Computed values

At the r2SCAN+D3(BJ)-ATM level, the (11-20) facet of CMoNbRu [#187] (6.0 Å thick) shows a specific surface energy of 2.98 J m⁻². According to HSE06 hybrid DFT, the (100) facet of Ni<sub>3</sub>Ta<sub>2</sub> [#129] (6.3 Å thick) (remark: doubtful: it includes the strain energy of another functional's geometry) has a specific surface energy of 3.13 J m⁻².